{"formula": "La3ONS2", "sg": "C2/m", "case": "C substitutional on N, under the most favorable growth conditions for the defect", "xc": "r²SCAN with HSE06 band edges", "formation energy with Fermi level in mid gap [eV]": 2.29}
{"formula": "CuAlSSe", "sg": "I-42d", "case": "random alloy", "xc": "r²SCAN", "mean nearest neighbour distances (Cu–S) [Å]": 2.30, "mean nearest neighbour distances (Cu–Se) [Å]": 2.43, "mean nearest neighbour distances (Al–S) [Å]": 2.28, "mean nearest neighbour distances (Al–Se) [Å]": 2.39}
{"formula": "In2Se3", "sg": "Imm2", "case": "Zn substitutional on In", "xc": "HSE", "remark": "further charges may be stable", "transition level above valence band (0/-1) [eV]": 0.37, "transition level below conduction band (0/-1) [eV]": 0.76}
{"formula": "PbZrxHf1−xO3 (x = 0.75)", "sg": "Pbam", "case": "random alloy", "xc": "r²SCAN", "formation energy [eV per atom]": -2.72}
{"formula": "AlN", "case": "Hf substitutional on Al adjacent to a Hf substitutional on Al", "xc": "HSE", "remark": "another spin is within 0.1 eV", "net spin moment (charge 0) [μB]": 2}
{"formula": "Ti2Cu3", "sg": "I4/mmm", "case": "(101) surface, ending in half a plane of Cu over Cu and Ti", "xc": "r²SCAN", "moment within spheres of topmost atoms (Ti) [μB]": 1.06}
{"formula": "gadolinium aluminum garnet (Al5Gd3O12)", "case": "(110) face, terminated by a half-occupied layer of Al, with O beneath, from the bulk band edges", "xc": "HSE", "ionization energy [eV]": 8.01}
{"formula": "TlSb3F18", "sg": "P-3", "xc": "r²SCAN+rVV10", "exfoliation energy [meV/Å²]": 14.9, "exfoliation energy [meV/atom]": 25, "layer ionisation energy [eV]": 11.16}
{"formula": "EuCd2P2", "sg": "P-3m1", "xc": "r²SCAN", "volume [Å³ per atom]": 23.1}
{"formula": "Al2MoO6", "sg": "P42/mnm", "case": "Ni on Mo's site", "xc": "r²SCAN with HSE06 band edges", "remark": "further charges may be stable", "unpaired electrons (charge 0)": 2, "unpaired electrons (charge -1)": 1, "unpaired electrons (charge -2)": 0.00}
{"formula": "Zn2GeSiN4", "sg": "I-4", "case": "Li substitutional on Zn, Wyckoff position 2c at (0, 0.5, 0.25), chemical potentials set by the host's decomposition phases", "xc": "r²SCAN with HSE06 band edges", "remark": "further charges may be stable", "formation energy with Fermi level at valence band top (charge 0) [eV]": 2.15, "formation energy with Fermi level at valence band top (charge -1) [eV]": 2.88}
{"formula": "NaPO3", "sg": "P-1", "case": "F substitutional on O, Wyckoff site 2i, x = 0.13, y = 0.73, z = 0.51", "xc": "DD-RSH-CAM", "transition level above valence band (+1/-1) [eV]": 6.94, "transition level below conduction band (+1/-1) [eV]": 3.49}